| Crystal | System | Theory | Remark | Result |
|---|---|---|---|---|
| 3-atom Nb cluster on bare β-Si3N4(0001) | lowest total energy among the structures sampled, no cluster-surface reaction | rev-vdW-DF2 | the same calculation in r2SCAN+rVV10 missed its lab check; a much lower form may have been missed; rests on an intact structure that is metastable against reacting with the surface; the surface is metastable, as it has a lower form | Eb = [n E_adatom/slab − E_cluster/slab − (n − 1) E_slab]/n -0.37 eV |
| In_5/1T-HfS2 (monolayer) | lowest total energy among the structures sampled, no cluster-surface reaction | rev-vdW-DF2 | the same calculation in r2SCAN+rVV10 missed its lab check; a larger cell may hold a lower, longer shape | Eb = [n E_adatom/slab − E_cluster/slab − (n − 1) E_slab]/n -0.23 eV; E_(N−1) + E1 − EN (adsorbed clusters and isolated adatom) -0.40 eV; cluster binding energy per atom with respect to atoms in vacuum (> 0 if bound) 2.11 eV |
| a 5-atom Mg cluster on bare Si(100), with buckled dimers (p(2×2)) | lowest form found, unreacted with the surface | r2SCAN+rVV10 | this method missed its lab check; may include a change of the surface itself | Eb = [n E_adatom/slab − E_cluster/slab − (n − 1) E_slab]/n -0.07 eV |
| 6-atom tin cluster on the (111) surface of rhodium | lowest total energy among the structures sampled, no cluster-surface reaction | PBEsol | the same calculation in r2SCAN+rVV10 missed its lab check; a larger cell may hold a lower, longer shape | Eb = [n E_adatom/slab − E_cluster/slab − (n − 1) E_slab]/n 0.07 eV; E_(N−1) + E1 − EN (adsorbed clusters and isolated adatom) 0.01 eV; dissociation energy into adsorbed 4-atom and 2-atom clusters -0.04 eV; dissociation energy into adsorbed 3-atom and 3-atom clusters 0.00 eV |
| a 6-atom Al cluster on TiN(111), with a full layer of F in the places of the next N | lowest form found, unreacted with the surface | PBEsol | the same calculation in r2SCAN+rVV10 missed its lab check; the intact adatom is only metastable; rests on an intact structure that is metastable against reacting with the surface; an idealized termination | Eb = [n E_adatom/slab − E_cluster/slab − (n − 1) E_slab]/n 0.97 eV |
| Mg_3/α-cristobalite SiO2(101), F coverage 4.9 per nm² | lowest total energy among the structures sampled, no cluster-surface reaction | rev-vdW-DF2 | the same calculation in r2SCAN+rVV10 missed its lab check; the flat form isn't level | Eb = [n E_adatom/slab − E_cluster/slab − (n − 1) E_slab]/n 0.08 eV; E_(N−1) + E1 − EN (adsorbed clusters and isolated adatom) 0.18 eV; excess energy per atom relative to the bulk metal 1.16 eV; cluster binding energy per atom with respect to atoms in vacuum (> 0 if bound) 0.21 eV |
| Sb_4/θ-TaN(0001):NH (1 ML, on the next N sites) | lowest total energy among the structures sampled, no cluster-surface reaction | r2SCAN+rVV10 | this method missed its lab check; the program warned about an electronic state; the slab's magnetism may be an artefact; an idealized termination | Eb = [n E_adatom/slab − E_cluster/slab − (n − 1) E_slab]/n 1.53 eV; E_(N−1) + E1 − EN (adsorbed clusters and isolated adatom) 2.76 eV; cluster binding energy per atom with respect to atoms in vacuum (> 0 if bound) 2.43 eV; dissociation energy into adsorbed 2-atom and 2-atom clusters 2.98 eV |
| adsorbed magnesium cluster of 6 atoms on clean ZrN(100) | lowest total energy among the structures sampled, no cluster-surface reaction | RPBE | the same calculation in r2SCAN+rVV10 missed its lab check; a larger cell may hold a lower, longer shape | Eb = [n E_adatom/slab − E_cluster/slab − (n − 1) E_slab]/n 0.53 eV; excess energy per atom relative to the bulk metal 0.20 eV; cluster binding energy per atom with respect to atoms in vacuum (> 0 if bound) 1.14 eV; dissociation energy into adsorbed 4-atom and 2-atom clusters 1.12 eV; dissociation energy into adsorbed 3-atom and 3-atom clusters 1.48 eV |
| Re cluster of 5 atoms on the hydroxylated α-Al2O3(0001) surface, with 15.3 bridging OH per nm² | lowest total energy among the structures sampled, no cluster-surface reaction | PBEsol | the same calculation in r2SCAN+rVV10 missed its lab check; rests on an intact structure that is metastable against reacting with the surface | Eb = [n E_adatom/slab − E_cluster/slab − (n − 1) E_slab]/n 4.23 eV; E_(N−1) + E1 − EN (adsorbed clusters and isolated adatom) 5.74 eV; excess energy per atom relative to the bulk metal 3.89 eV; cluster binding energy per atom with respect to atoms in vacuum (> 0 if bound) 4.90 eV; dissociation energy into adsorbed 3-atom and 2-atom clusters 6.53 eV |
| a 4-atom Fe cluster on monolayer WS2 | lowest form found, unreacted with the surface | r2SCAN+rVV10 | this method missed its lab check | Eb = [n E_adatom/slab − E_cluster/slab − (n − 1) E_slab]/n 0.89 eV; excess energy per atom relative to the bulk metal 2.35 eV; cluster binding energy per atom with respect to atoms in vacuum (> 0 if bound) 2.54 eV |
| Zn_6 on Mo(110)-(2×1)-O (0.5 ML, threefold hollow sites) | lowest total energy among the structures sampled, no cluster-surface reaction | r2SCAN+rVV10 | this method missed its lab check; a larger cell may hold a lower, longer shape; the flat form isn't level | Eb = [n E_adatom/slab − E_cluster/slab − (n − 1) E_slab]/n 0.28 eV; E_(N−1) + E1 − EN (adsorbed clusters and isolated adatom) 0.37 eV; excess energy per atom relative to the bulk metal 0.32 eV; cluster binding energy per atom with respect to atoms in vacuum (> 0 if bound) 1.37 eV; dissociation energy into adsorbed 3-atom and 3-atom clusters 0.04 eV |
| a 4-atom Mg cluster on Ta(110) | lowest form found, unreacted with the surface | r2SCAN+rVV10 | this method missed its lab check; a larger cell may hold a lower, longer shape | Eb = [n E_adatom/slab − E_cluster/slab − (n − 1) E_slab]/n -0.05 eV; E_(N−1) + E1 − EN (adsorbed clusters and isolated adatom) -0.05 eV; excess energy per atom relative to the bulk metal -0.49 eV; cluster binding energy per atom with respect to atoms in vacuum (> 0 if bound) 2.31 eV; dissociation energy into adsorbed 2-atom and 2-atom clusters -0.09 eV |
| Al_3 adsorbed on pristine rutile TiO2(110) | lowest total energy among the structures sampled, no cluster-surface reaction | r2SCAN+rVV10 | this method missed its lab check; an atom lies within the surface; the lowest form lies wholly beneath the top layer; the intact adatom is only metastable; depends on the slab's thickness | Eb = [n E_adatom/slab − E_cluster/slab − (n − 1) E_slab]/n -0.27 eV; E_(N−1) + E1 − EN (adsorbed clusters and isolated adatom) -0.72 eV |
| Ni_2 on W(110)-(2×1)-O (0.5 ML, threefold hollow sites) | lowest total energy among the structures sampled, no cluster-surface reaction | RPBE | the same calculation in r2SCAN+rVV10 missed its lab check | Eb = [n E_adatom/slab − E_cluster/slab − (n − 1) E_slab]/n 0.08 eV; E_(N−1) + E1 − EN (adsorbed clusters and isolated adatom) 0.16 eV; excess energy per atom relative to the bulk metal 0.63 eV; cluster binding energy per atom with respect to atoms in vacuum (> 0 if bound) 3.50 eV |
| a 5-atom Ni cluster on monolayer 1T-PtSe2 | lowest form found, unreacted with the surface | r2SCAN+rVV10 | this method missed its lab check; rests on an intact structure that is metastable against reacting with the surface; the flat form isn't level | Eb = [n E_adatom/slab − E_cluster/slab − (n − 1) E_slab]/n 0.35 eV; E_(N−1) + E1 − EN (adsorbed clusters and isolated adatom) 0.46 eV; excess energy per atom relative to the bulk metal 1.79 eV; cluster binding energy per atom with respect to atoms in vacuum (> 0 if bound) 3.06 eV; dissociation energy into adsorbed 3-atom and 2-atom clusters 1.10 eV |
| 6-atom tin cluster on the (111) surface of iridium | lowest total energy among the structures sampled, no cluster-surface reaction | PBEsol | the same calculation in r2SCAN+rVV10 missed its lab check; a larger cell may hold a lower, longer shape | Eb = [n E_adatom/slab − E_cluster/slab − (n − 1) E_slab]/n 0.04 eV; E_(N−1) + E1 − EN (adsorbed clusters and isolated adatom) 0.02 eV; dissociation energy into adsorbed 4-atom and 2-atom clusters -0.05 eV; dissociation energy into adsorbed 3-atom and 3-atom clusters -0.10 eV |
| adsorbed platinum cluster of 3 atoms on clean InP(110) | minimum-energy geometry found, adsorbate–surface reaction allowed | rev-vdW-DF2 | the same calculation in r2SCAN+rVV10 missed its lab check; an atom lies within the surface; may include a change of the surface itself; it reacts with the surface, and a lower structure may well be missing | Eb = [n E_adatom/slab − E_cluster/slab − (n − 1) E_slab]/n 0.39 eV |
| adsorbed indium cluster of 2 atoms on clean GaAs(110) | lowest total energy among the structures sampled, no cluster-surface reaction | PBEsol | the same calculation in r2SCAN+rVV10 missed its lab check; the flat form isn't level | Eb = [n E_adatom/slab − E_cluster/slab − (n − 1) E_slab]/n 0.19 eV; E_(N−1) + E1 − EN (adsorbed clusters and isolated adatom) 0.37 eV; cluster binding energy per atom with respect to atoms in vacuum (> 0 if bound) 2.26 eV |
| adsorbed rhenium cluster of 3 atoms on clean TiC(100) | lowest total energy among the structures sampled, no cluster-surface reaction | PBEsol | the same calculation in r2SCAN+rVV10 missed its lab check | Eb = [n E_adatom/slab − E_cluster/slab − (n − 1) E_slab]/n 0.77 eV; E_(N−1) + E1 − EN (adsorbed clusters and isolated adatom) 1.63 eV; excess energy per atom relative to the bulk metal 2.50 eV; cluster binding energy per atom with respect to atoms in vacuum (> 0 if bound) 6.29 eV |
| 2-atom magnesium cluster on the (111) surface of silver | lowest total energy among the structures sampled, no cluster-surface reaction | RPBE | the same calculation in r2SCAN+rVV10 missed its lab check | Eb = [n E_adatom/slab − E_cluster/slab − (n − 1) E_slab]/n 0.07 eV; E_(N−1) + E1 − EN (adsorbed clusters and isolated adatom) 0.13 eV; excess energy per atom relative to the bulk metal 0.37 eV; cluster binding energy per atom with respect to atoms in vacuum (> 0 if bound) 0.96 eV |
| Bi6 cluster on freestanding monolayer MoS2 with one in 16 top S atoms missing | lowest total energy among the structures sampled, no cluster-surface reaction | rev-vdW-DF2 | the same calculation in r2SCAN+rVV10 missed its lab check; each separated part has a vacancy of its own | Eb = [n E_adatom/slab − E_cluster/slab − (n − 1) E_slab]/n -0.52 eV; E_(N−1) + E1 − EN (adsorbed clusters and isolated adatom) -0.36 eV; dissociation energy into adsorbed 4-atom and 2-atom clusters 1.07 eV; dissociation energy into adsorbed 3-atom and 3-atom clusters 1.80 eV |
| adsorbed manganese cluster of 6 atoms on clean MgO(100) | lowest total energy among the structures sampled, no cluster-surface reaction | rev-vdW-DF2 | the same calculation in r2SCAN+rVV10 missed its lab check | Eb = [n E_adatom/slab − E_cluster/slab − (n − 1) E_slab]/n 1.08 eV; E_(N−1) + E1 − EN (adsorbed clusters and isolated adatom) 1.44 eV; cluster binding energy per atom with respect to atoms in vacuum (> 0 if bound) 1.94 eV; dissociation energy into adsorbed 4-atom and 2-atom clusters 2.46 eV; dissociation energy into adsorbed 3-atom and 3-atom clusters 2.92 eV |
| Sb_3 on hydroxylated m-HfO2(-111) (2.3 terminal and 2.3 bridging OH groups per nm²) | lowest total energy among the structures sampled, no cluster-surface reaction | rev-vdW-DF2 | the same calculation in r2SCAN+rVV10 missed its lab check | Eb = [n E_adatom/slab − E_cluster/slab − (n − 1) E_slab]/n 1.33 eV; E_(N−1) + E1 − EN (adsorbed clusters and isolated adatom) 1.72 eV; cluster binding energy per atom with respect to atoms in vacuum (> 0 if bound) 2.28 eV |